Computed values

| Crystal | Symmetry | Method | per-atom electron population of the occupied Mn(3d) states | Occupied Mn 3d band center relative to the Fermi level [eV] | per-atom electron population of the occupied Cr(3d) states | Occupied Cr 3d band center relative to the Fermi level [eV] | per-atom electron population of the occupied S(3p) states | Occupied S 3p band center relative to the Fermi level [eV] |
|---|---|---|---|---|---|---|---|---|
| rhombohedral Na<sub>3</sub>Mn<sub>3</sub>CrS<sub>8</sub> | R-3m | DFT (r2SCAN) | 5.2 | -3.76 | 4.7 | -2.51 | 4.9 | -3.31 |